Formula, Space group, Method, Result
LiTbO2, Pnma, r²SCAN, average Bader volume per Li atom 3.1 Å3; average Bader volume per Tb atom 14.1 Å3; average Bader volume per O atom 16.5 Å3
CaRh₄P₃, "P4/mmm, No. 123", r²SCAN, average Bader volume per Ca atom 12.0 Å3; average Bader volume per Rh atom 16.0 Å3; average Bader volume per P atom 14.6 Å3
CsCe2S4, Pnma, r2SCAN+rVV10, average Bader volume per Cs atom 34.6 Å3; average Bader volume per Ce atom 19.7 Å3; average Bader volume per S atom 32.0 Å3
YMnInS₃, "Cmcm, No. 63", r²SCAN, average Bader volume per Y atom 14.4 Å3; average Bader volume per Mn atom 12.7 Å3; average Bader volume per In atom 29.4 Å3; average Bader volume per S atom 30.6 Å3
Ag₃SbS₄, "I4̄2m, No. 121", r²SCAN, average Bader volume per Ag atom 22.5 Å3; average Bader volume per Sb atom 19.8 Å3; average Bader volume per S atom 26.7 Å3
Hf₂TiNi₉, "P4/mmm, No. 123", r²SCAN, average Bader volume per Hf atom 11.8 Å3; average Bader volume per Ti atom 8.9 Å3; average Bader volume per Ni atom 12.6 Å3
Sr₅Mg₄Ag, "P4/mmm, No. 123", r²SCAN, average Bader volume per Sr atom 24.9 Å3; average Bader volume per Mg atom 46.4 Å3; average Bader volume per Ag atom 42.9 Å3
Hf₆BAs₂, "P6̄2m, No. 189", r²SCAN, average Bader volume per Hf atom 16.5 Å3; average Bader volume per B atom 15.3 Å3; average Bader volume per As atom 23.3 Å3